DFT results

- reaction Al(CH3)3* → Al(CH3)2* + CH3* on Al/Ni-terminated NiAl(110) precovered with 8.5 CO per nm², 0.94 nm² cell: rev-vdW-DF2 (remark: this method missed its lab check on clean surfaces' barriers; the barrier may be far too high, as the top wasn't joined to the reactant; any barrier to entering the layer is left out; no saddle, as the path falls straight to the products) highest energy on the proposed pathway, relative to the vapour-phase reactant -0.10 eV
- bilayer of α-In2Se3-type In2S3 (fourfold side up) on α-In2Se3-type In2S3 (fourfold side down) midway between AbBcA BaCcB and AbBcA CbAaC stacking, sites lettered from the bottom, anions in capitals, doped by two symmetric gates, carriers at 300 K, atoms held fixed: LDA (remark: not checked against measurements) electronic free energy relative to AbBcA BaCcB stacking with 3×10¹³ electrons per cm² 22.31 meV per unit cell
- amorphous ternary oxide containing indium and zinc in a mole ratio of 1 to 2, O atom (bonded to 1 In and 3 Zn at 1.94 to 2.22 Å), defect-free, quenched sample 2: r2SCAN with semicore states (remark: such values missed their lab check; a learned potential made the glass) nuclear quadrupole coupling constant C_Q of ¹⁷O 1.80 MHz
- GeSi$_3$ [P-4m2], Mn$_{\mathrm{Si}}$, an ordered alloy, on the 2g site with 2 Si + 2 Ge neighbours at a mean 2.38 Å: r2SCAN with HSE06 band edges (remark: this method missed its lab check on levels) zero-phonon line energy E$_{ZPL}$ for capture of a hole by the defect with charge -1 0.61 eV, E$_{rel}$ (h⁺ capture at q = -1) 0.09 eV, mean phonon energy ħω for hole capture at q = -1 26 meV, lower bound on the electron–phonon coupling strength (Huang–Rhys S) for hole capture at defect charge -1 3.3, ΔE$_b$ (classical, nonradiative hole capture, q = -1) 0.77 eV, free-to-bound emission linewidth at 300 K (hole capture in charge state -1) 0.17 eV
- aq. H$_2$O$_2$ oxidation of GaCl$_2$(H$_2$O)-NH$_2$ (Ga-N bond, GaN cluster model), 3 further explicit waters, etchant at 1 mol/L, multistep oxidation: ωB97M-V/SMD//B3LYP-D4 (remark: this method missed its lab check; the change with temperature is unreliable; probably too high, as this functional overestimates saddles with a long O-O bond; the metal has fewer neighbors than in many solids, so may react far more easily than its film; the metal may hold too few waters; ωB97M-V's barriers on metals are below measured ones) Gibbs free energy barrier at 80 °C (largest rise from the reactants or any preceding minimum) 176.0 kJ mol⁻¹, log10 of the pseudo-first-order Eyring rate constant per bond in s⁻¹ at 80 °C and 1 mol/L etchant -13.2
- loss of one H atom from adsorbed CH$_3$OH to the Ni(111) surface, leaving CH$_3$O* and H*: rev-vdW-DF2 (remark: this method missed its lab check) intrinsic activation energy of the surface step, from the adsorbed reactant 0.90 eV, E$_{TS}$ − E(gas-phase reactant) 0.32 eV
- gas-phase reaction ZrCp2Me2 → ZrCpMe2 + Cp: a collision-limit estimate on ωB97M(2)//PBE0-D3(BJ) (remark: not checked against measurements) log₁₀ of the upper-bound high-pressure-limit rate coefficient in s⁻¹ at 200 °C -26.9, log₁₀ of the upper-bound high-pressure-limit rate coefficient in s⁻¹ at 300 °C -18.5, log₁₀ of the upper-bound high-pressure-limit rate coefficient in s⁻¹ at 400 °C -12.5
- gas-phase reaction WCl5(NiPr2) → WCl5 + NiPr2: ωB97M-V//PBE0-D3(BJ) in PySCF (remark: not checked against measurements; unsure, as CCSD(T) disagrees; spin-orbit coupling is treated only roughly) bond dissociation energy at 298 K (as an enthalpy) 157.0 kJ mol⁻¹
- Cu [Fm-3m], under a constant hydrostatic pressure of 8 GPa, in tension along [100], other stresses relaxed, stress and strain counted from the hydrostatic state: r²SCAN minimum acoustic wave modulus ρv_min² (7.5% strain in tension) 4.2 GPa
- single Ir atom adsorbed on the H-passivated Ge(100)-2×1 surface with one H per dimer atom, including any reaction with the surface: HSE06+D3(BJ)//r2SCAN+rVV10 (remark: the same calculation in r2SCAN+rVV10 missed its lab check; it reacts with the surface, and a lower structure may well be missing) energy required to remove the adatom from the surface to vacuum as a free atom 4.75 eV
- fragmentation of surface-bound IrCl(CO)$_2$ into surface-bound IrCl(CO) and CO on the (111) face of iridium initially covered by 3.9 CO/nm², 1.03 nm² cell: RPBE//rev-vdW-DF2 (remark: the barrier may be too high, as the path starts above the reactants' lowest state) intrinsic activation energy of the surface step, from the adsorbed reactant 0.62 eV, reverse E$_a$ relative to isolated adsorbed products 0.80 eV, ΔE$_{TS}$ relative to the clean surface (gas-phase reference for both) 0.76 eV
- the reaction CH2CO* → CH2* + CO* on Mo(111): rev-vdW-DF2 (remark: not checked against measurements) ΔE$_r$ (each adsorbed species calculated separately) 0.04 eV